Computed values

- wurtzite GaN with Be on 16.7% of the cation sites and Hf on 16.7% of the cation sites, stress-free, one quasi-random Ga32Be8Hf8N48 cell: hybrid DFT (HSE06) (remark: the same calculation in r2SCAN+rVV10 missed its lab check) optical permittivity perpendicular to c 5.39, optical permittivity along c 5.55
- Ga-doped wurtzite ZnO with Ga on 12.5% of cation sites and charge-compensating vacancies on 6.25% of cation sites, zero pressure, one Zn39Ga6O48 SQS: DFT-PBEsol (remark: the same calculation in r2SCAN+rVV10 missed its lab check) optical permittivity perpendicular to c 4.79, optical permittivity along c 4.86